formula  space group  case  functional  result
SnGe  Imm2  +3.6% uniaxial strain along [010]  r²SCAN  maximum first-shell Sn–neighbour separation r_max 2.791 Å; average lateral strain -0.840 %
Sn₃S₂Se₄  C2/m  under biaxial strain of +0.5% in the (100) plane  PBE+D3(BJ)  maximum first-shell Sn–neighbour separation r_max 2.728 Å; strain perpendicular to the (100) plane -0.509 %
MgSn2GeO4  Cm  at 1 GPa  rev-vdW-DF2  maximum first-shell Sn–neighbour separation r_max 2.355 Å; relative change in volume ΔV/V0 -2.540 %
Ag₃Cu₃Sn₂  Pm  under biaxial strain of +2% in the (100) plane  PBE  maximum first-shell Sn–neighbour separation r_max 3.039 Å; strain perpendicular to the (100) plane -2.831 %
Sn2Cd2Se3Te  Pmmm  +1.5% biaxial strain in the (001) plane  PBE  maximum first-shell Sn–neighbour separation r_max 3.104 Å; strain perpendicular to the (001) plane -1.336 %
Sn₇Si₃  Imm2  under biaxial strain of +1% in the (001) plane  PBEsol  maximum first-shell Sn–neighbour separation r_max 3.165 Å; strain perpendicular to the (001) plane -1.261 %
Sn2Si4CGe5  Cm  at 6 GPa  r²SCAN  maximum first-shell Sn–neighbour separation r_max 2.231 Å; relative change in volume ΔV/V0 -6.338 %
Ag₄PdNiSn₂  Pm  under biaxial strain of -1% in the (001) plane  PBEsol  maximum first-shell Sn–neighbour separation r_max 3.085 Å; strain perpendicular to the (001) plane 1.484 %
ZrAg₅Sn₂  Pmm2  under biaxial strain of -2% in the (100) plane  r²SCAN  maximum first-shell Sn–neighbour separation r_max 3.315 Å; strain perpendicular to the (100) plane 1.895 %
Sr₃Al₂Sn₂  Immm  under biaxial strain of +1.5% in the (001) plane  PBEsol  maximum first-shell Sn–neighbour separation r_max 2.729 Å; strain perpendicular to the (001) plane -0.710 %
Mg₄SnGeSi₂N₈  P1  uniaxial strain ε = +2.25% along [100]  PBE  maximum first-shell Sn–neighbour separation r_max 2.089 Å; average lateral strain -0.474 %
K₂SnTe₃  Cmce  under biaxial strain of -1.5% in the (010) plane  PBE  maximum first-shell Sn–neighbour separation r_max 2.863 Å; strain perpendicular to the (010) plane 0.902 %
SnSi5Ge6  Cm  +2.4% uniaxial strain along [100]  PBE  maximum first-shell Sn–neighbour separation r_max 2.677 Å; average lateral strain -0.370 %
Sn₂Ge₂SSe₇  Cm  uniaxial strain ε = +1% along [001]  PBE+D3(BJ)  maximum first-shell Sn–neighbour separation r_max 2.713 Å; average lateral strain -0.329 %
SnGeO₃  C2/m  under biaxial strain of +0.75% in the (001) plane  r2SCAN+D3(BJ)  maximum first-shell Sn–neighbour separation r_max 2.139 Å
WSnS₄  Imma  uniaxial strain ε = -0.5% along [010]  r²SCAN  maximum first-shell Sn–neighbour separation r_max 2.635 Å; average lateral strain 0.112 %